DFT results

Within TM, the (0001) surface of Mg2ScPd2 [P-3m1] (11.0 Å film) (remark: doubtful) is found to have a density of states within about 0.2 eV of the Fermi level of 0.585 states/eV per atom.
Within r2SCAN+SOC, Ta₆AlGe [Pm3̄] is found to have a density of states within about 0.4 eV of the Fermi level of 1.011 states/eV per atom.
Within DFT (r2SCAN), a neutral Zr-on-Au antisite defect (Zr_Au) in Zr₄AuGa [P4/mcc] (supercell of 24 atoms) is found to have a density of states within about 0.4 eV of the Fermi level of 1.072 states/eV per atom.
Within hybrid DFT (HSE06), an As substitutional on Te (As_Te) in LaCuOTe [P4/nmm] (1/8 substitution) is found to have a calculated widest gap near the Fermi level of 1.995 eV and a calculated gap between filled and empty levels of 0.000 eV. When undoped LaCuOTe (P4/nmm) is measured, the band gap is 2.4 eV (indirect).
Ti₂VGe₂(100) surface [P4/mbm] (film 6.5 angstroms in thickness) was studied in BEEF-vdW (remark: doubtful: it includes the strain energy of another functional's geometry), where its surface energy equals 2.21 J/m².
Na₂ZrF₆ [P3̄1m] was studied in hybrid DFT (HSE06), where its calculated widest gap near the Fermi level equals 9.400 eV and its calculated gap between filled and empty levels equals 9.400 eV.
The (010) surface of Ti5In [Amm2] (8.8 Å film) was studied in DFT (r2SCAN), where its work function equals 3.34 eV.
Within hybrid DFT (HSE06), TaIrAl [P6̄2m] is found to have a density of states within about 0.4 eV of the Fermi level of 0.302 states/eV per atom.
Pd₅Zn₄Al [P4/mmm] was studied in DFT (r2SCAN), where its lattice constant a equals 3.063 Å, its lattice constant c equals 14.90 Å, its density equals 9.748 g/cm³, its mean distance to the nearest neighbour equals 2.620 Å and its shortest distance between two atoms equals 2.609 Å.
Within DFT (r2SCAN), Ta substituting for Zr in BaZrO3 [I4/mcm] (1 in 8) (remark: doubtful) is found to have a net spin moment of the cell of 0.258 μB and a largest spin moment on one atom of 0.040 μB.
Hf₃TiN [Amm2] was studied in optB86b-vdW (remark: doubtful: it includes the strain energy of another functional's geometry), where its formation energy equals -0.79 eV per atom.
Within mBEEF, Sc₂FePt(110) surface [P4/mmm] (film 9.0 angstroms in thickness) is found to have a magnetic moment of 0.49 μB per atom.